crystal & symmetry & method & bulk modulus [GPa] \\
\hline
CsCl-type LaZn & - & DFT (r2SCAN) & 49 \\
antifluorite Rb$_2$Se & - & r²SCAN+rVV10 & 16 \\
triclinic Ag$_{16}$Zn$_8$MoSi$_7$O$_{32}$ & #1 & DFT (r2SCAN) & 97 \\
monoclinic CaPr$_2$Te$_4$ & #10 & r²SCAN+rVV10 & 34 \\
monoclinic Rb$_5$GdMo$_4$O$_{16}$ & #10 & r²SCAN+U & 37 \\
cubic Mg$_3$Ir$_4$Sn & #229 & DFT (r2SCAN) & 181 \\
orthorhombic SrLaInO$_4$ & #29 & DFT (r2SCAN) & 119 \\
monoclinic ZnFeGe$_2$O$_6$ & #15 & r²SCAN+U & 112 \\
Zr2NiAs & P21/m & DFT (r2SCAN) & 150 \\
CdMoTeO6 & P-421m & r²SCAN+rVV10 & 68 \\
rhombohedral Pb$_6$InTe$_8$ & #148 & r²SCAN+rVV10 & 23 \\
NaLuTi2O6 & Pmn21 & DFT (r2SCAN) & 179 \\
orthorhombic SrRh$_2$Ga$_2$ & #70 & DFT (r2SCAN) & 87 \\
In3Se4 & R-3m & r²SCAN+rVV10 & 41 \\
orthorhombic Mg$_7$Pt$_2$Au$_2$ & #44 & DFT (r2SCAN) & 77 \\
Cu2HgSnTe4 & I-42m & DFT-PBEsol & 51 \\